First-principles data

At the GGA-PBEsol level, cubic MnGa4 [Im-3m] (remark: not the ground state) shows a total magnetic moment per atom of 0.11 Bohr magnetons per atom. According to GGA-PBEsol, orthorhombic Ru6Al5Sn [Cmmm] has an enthalpy of formation of -0.53 eV atom⁻¹.